First-principles data

[HSE06-D3(BJ)//r2SCAN+rVV10] hydroxylated m-ZrO2(-111), bridging OH coverage 4.5 nm⁻², reaction O-H* + Hf(MeCp)2Me(OMe) → O-Hf(MeCp)2Me* + MeOH (Hf(MeCp)2Me(OMe) = methoxo(methyl)bis(methylcyclopentadienyl)hafnium), 1.33 nm² supercell (remark: r2SCAN+rVV10 missed its lab check on barriers; a lower path may exist; includes a rearrangement of the surface): activation energy from the adsorbed state = 0.65 eV
[binary-encounter-Bethe (BEB) theory on Hartree-Fock orbitals with an ωB97M-V threshold] gaseous PF2, name: phosphorus difluoride (remark: not checked against measurements): peak electron-impact total ionization cross section (TICS) = 4.70 Å², electron energy at which the ionization cross section peaks = 96 eV
[r2SCAN on HSE06 geometries] m-HfO2, arsenic substitutional on oxygen (As_{O}), charge 0, spin 1/2, on the O site with 3 Hf at a mean 2.08 Å, about C1 symmetry, nucleus: O with 3 Hf at 2.06 to 2.14 Å, 3.14 Å from the atom with the most spin (remark: this charge is never the stable one): eQV_zz/h at the ¹⁷O nucleus = -0.70 MHz, Voronoi spin population of the atom = 0.032 electrons
[HSE06 on r2SCAN geometries] amorphous InGaZnO4 of low density (5.24 g/cm³), O atom (bonded to 1 In and 3 Zn; 3.43 Å from the defect) at an O vacancy (charge 0; the missing O was bonded to 2 In and 2 Zn; nearest metals In at 1.5 Å, Zn at 2.3 Å, In at 2.3 Å, Zn at 3.3 Å and Ga at 3.4 Å) (remark: such values missed their lab check; a learned potential made the glass): ¹⁷O NMR quadrupolar coupling parameter C_Q = 3.74 MHz